First-principles data

PdZrGe (space group Pnma), neutral Zr monovacancy, Zr-rich / r2SCAN meta-GGA / formation enthalpy 4.02 eV
RhV2C (space group P63/mmc), neutral C monovacancy, C-rich / r2SCAN meta-GGA / formation enthalpy 2.21 eV
Ag2KSbS4 (space group I-42m), neutral Ag monovacancy, Ag-rich / r2SCAN+rVV10 / formation enthalpy 0.45 eV
Hg2Er3Li (space group Cmmm), neutral Li monovacancy, Li-rich / r2SCAN meta-GGA / formation enthalpy 0.81 eV
Ge4TeSe3 (space group R3m), neutral Se vacancy, Se-rich / r2SCAN+rVV10 / formation enthalpy 1.88 eV
RbBF4 (rubidium tetrafluoroborate) (space group Pnma), neutral F monovacancy, site 8d at 0.08 0.04 0.81, F-rich / r2SCAN meta-GGA / formation enthalpy 6.67 eV
Sn2RhNiSr (space group P4/nmm), neutral Ni monovacancy, Ni-rich / r2SCAN meta-GGA / formation enthalpy 0.58 eV
PdGeS3 (space group C2/m), neutral S vacancy, site 4i at 0.32 0 0.35, S-rich / r2SCAN+rVV10 / formation enthalpy 1.81 eV